formula  space group  system  theory  remark  result
Bi6Te7S  Cm  -  rev-vdW-DF2  -  density of states within about 0.4 eV of the Fermi energy 0.436 states/eV per atom
In2Ga2SSe3  Pm  -  PBEsol+D3(BJ)  -  E_f -0.5 eV per atom
ScGa2F9  P-3m1, no. 164  -  DFT-PBEsol  -  E_f -3.1 eV per atom
RaAl2Te4  I422, no. 97  -  DFT-r2SCAN  -  unit cell dimension a 8.850 Å; c lattice constant 6.729 Å
In2GaBNP3  P1  -  MACE-MPA-0 (machine-learned potential)  -  bulk modulus K 68 GPa
MgHg2SeTe2(0 1 0)  Cm, no. 8  4.5 Å thick film  PBEsol+D3  doubtful: it includes the strain energy of another functional's geometry  γ_surf 0.4 J m⁻²
Pd2AuBi4(10-11)  R-3m, no. 166  7.8 Å thick film  DFT-HSE06  doubtful  vacuum work function 4.2 eV
CrIn2SbO8  Cmmm  S substituting for O (next to 1 Cr), 1 in 16  DFT-r2SCAN  -  total spin magnetic moment of the cell 2 μB; largest single-site spin moment (m_max) 1.428 μB
Li2CdSiS4  I-4  -  PET-OMAD-S+D3(BJ) (machine-learned potential)  -  G_H 17.64 GPa; Young's modulus E in the Hill approximation 47.04 GPa; single-crystal elastic constant C11 61.71 GPa; single-crystal elastic constant C12 34.98 GPa; single-crystal elastic constant C13 41.47 GPa; single-crystal elastic constant C33 65.94 GPa
Hg3Te2S  C2, no. 5  -  DFT-HSE06  doubtful: it includes the strain energy of another functional's geometry  HgTe–HgS mixing energy (P3221 endmembers as reference) 25.46 meV atom⁻¹
SrAl2As2  P63/mmc  -  MACE-MPA-0 (machine-learned potential)  without LO-TO splitting  top zone-centre optical mode 396 cm-1
Rb4GeO4  P-1, no. 2  -  MACE-MPA-0 (machine-learned potential)  -  bulk modulus K 31 GPa